Within WC, TiZr3N (Pm-3m) is found to have a N(E) within ~0.2 eV of E_F of 0.984 states/eV per atom. AlInTi2C (P4/mmm) (lattice parameters set to Sc2InAlC values) was studied in WC, where its N(E) within ~0.2 eV of E_F equals 1.011 states/eV per atom. Within LDA, L12 Pd3Pt (Pm-3m) is found to have a N(E) within ~0.2 eV of E_F of 1.933 states/eV per atom. rutile niobium dioxide (P42/mnm) was studied in r²SCAN, where its N(E) within ~0.2 eV of E_F equals 0.453 states/eV per atom. TaMo5 (P-3m1) was studied in PBEsol, where its N(E) within ~0.2 eV of E_F equals 0.532 states/eV per atom, its isotropic shear modulus μ (Hill approximation) equals 117.6 GPa, its isotropic Young's modulus in the Voigt–Reuss–Hill (VRH) scheme equals 307.8 GPa, its elastic tensor component C11 equals 415.6 GPa, its elastic tensor component C12 equals 186.3 GPa and its elastic tensor component C13 equals 201.7 GPa. Cu2NiSc3 (Cmmm) was studied in HSE06, where its N(E) within ~0.2 eV of E_F equals 0.497 states/eV per atom, its isotropic shear modulus μ (Hill approximation) equals 45.15 GPa, its isotropic Young's modulus in the Voigt–Reuss–Hill (VRH) scheme equals 117.2 GPa, its Poisson's ratio (Hill) equals 0.297, its polycrystalline longitudinal sound velocity equals 5.444 km/s and its polycrystalline shear wave velocity equals 2.924 km/s. SnGe4C (I-4m2) (at 3 GPa) was studied in r²SCAN, where its N(E) within ~0.2 eV of E_F equals 0.159 states/eV per atom. Fe3Cd2Si (R-3m) was studied in rVV10+SOC, where its N(E) within ~0.2 eV of E_F equals 0.794 states/eV per atom, its highest spin moment of any atom equals 2.051 Bohr magnetons and its maximum magnitude of the site-projected orbital moment equals 0.066 Bohr magnetons. Within LDA, VHfCN (P-6m2) (remark: doubtful: the average over energy may be far from the value at the Fermi level itself, and can even change the other way) is found to have a N(E) within ~0.2 eV of E_F of 0.169 states/eV per atom. Within r²SCAN, MnCo2Ga3 (P4/mmm) is found to have a N(E) within ~0.2 eV of E_F of 0.400 states/eV per atom, a spin polarization near the Fermi level of -23.35 % and a highest spin moment of any atom of 3.338 Bohr magnetons. Within LDA, Hf3S4Te2 (C2/m) (+1% biaxial strain in the (100) plane) is found to have a N(E) within ~0.2 eV of E_F of 0.158 states/eV per atom. WNbSe2Te2 (P3m1) was studied in r²SCAN+rVV10, where its N(E) within ~0.2 eV of E_F equals 0.521 states/eV per atom. Within MS-B86bl, NiNbGe (P63mc) is found to have a N(E) within ~0.2 eV of E_F of 0.568 states/eV per atom. Within r²SCAN, NiSi (C2/m) is found to have a N(E) within ~0.2 eV of E_F of 0.381 states/eV per atom and an avg. Fermi velocity v_F of 8.109 10⁵ m/s. W2Zr2C3 (Imm2) (lattice parameters set to Ti2W2C3 values) was studied in PBEsol, where its N(E) within ~0.2 eV of E_F equals 0.370 states/eV per atom. Within HSE06, Ni2ReTi3 (P4/mmm) (-1.5% uniaxial deformation along [100]) is found to have a N(E) within ~0.2 eV of E_F of 0.708 states/eV per atom, an energy difference ΔE with respect to the unstrained lattice of 2.605 meV/atom and a uniaxial normal stress (compression negative) of -4.120 GPa. InGa3AsSb3 (Cm) was studied in OFR2, where its N(E) within ~0.2 eV of E_F equals 0.385 states/eV per atom. Al4Cu2Ag (I4/mmm) was studied in rSCAN, where its N(E) within ~0.2 eV of E_F equals 0.279 states/eV per atom. Within PBEsol, AlNi2Nb (P4/mmm) (lattice parameters set to NbPd2Al values) is found to have a N(E) within ~0.2 eV of E_F of 0.862 states/eV per atom, an avg. Fermi velocity v_F of 3.564 10⁵ m/s, a ħω_p (directional average) of 5.369 eV, an ab-plane unscreened plasma frequency of 5.783 eV, a Drude plasma frequency for light polarized along c of 4.428 eV and a ρ_0λ averaged over transport directions of 8.129 10⁻¹⁶ Ω m². ReWS3Te (P3m1) (shear strain of +2.25% between the [0001] and [1-100] directions) was studied in rVV10, where its N(E) within ~0.2 eV of E_F equals 0.396 states/eV per atom, its energy difference ΔE with respect to the unstrained lattice equals 0.359 meV/atom and its σ_shear equals 0.243 GPa. Within mBEEF, GaHg2Ca3 (P4/mmm) (lattice parameters set to Ca3Ag2Ga values) is found to have a N(E) within ~0.2 eV of E_F of 0.451 states/eV per atom. Sn3S (R-3c) was studied in PBEsol, where its N(E) within ~0.2 eV of E_F equals 0.509 states/eV per atom. Within SCAN, ordered YP0.25Sb0.75 (Cmmm) is found to have a N(E) within ~0.2 eV of E_F of 0.113 states/eV per atom. Within BLYP, SnPd3 (Pmmn) is found to have a N(E) within ~0.2 eV of E_F of 0.377 states/eV per atom. Within WC, CuAuV4C2 (P-6m2) is found to have a N(E) within ~0.2 eV of E_F of 0.693 states/eV per atom. Co4CuNb (F-43m) was studied in LDA, where its N(E) within ~0.2 eV of E_F equals 1.464 states/eV per atom, its spin polarization near the Fermi level equals -54.47 % and its highest spin moment of any atom equals 0.786 Bohr magnetons. Within r²SCAN, CuSiP2 (I-42d) (lattice parameters set to CuGeP2 values) is found to have a N(E) within ~0.2 eV of E_F of 0.563 states/eV per atom. Within WC, SnAgNa2 (F-43m) is found to have a N(E) within ~0.2 eV of E_F of 0.388 states/eV per atom and an avg. Fermi velocity v_F of 7.047 10⁵ m/s. SnSbSe (Pmn21) was studied in BEEF-vdW, where its N(E) within ~0.2 eV of E_F equals 0.467 states/eV per atom. Ru2LaBaGe2 (P4mm) was studied in LDA, where its N(E) within ~0.2 eV of E_F equals 0.716 states/eV per atom. LaZn3 (P63/mmc) was studied in HISS, where its N(E) within ~0.2 eV of E_F equals 0.554 states/eV per atom. Within rev-vdW-DF2, platinum silicide (Pm-3m) (lattice parameters set to RuSi values) is found to have a N(E) within ~0.2 eV of E_F of 0.279 states/eV per atom and an avg. Fermi velocity v_F of 11.15 10⁵ m/s.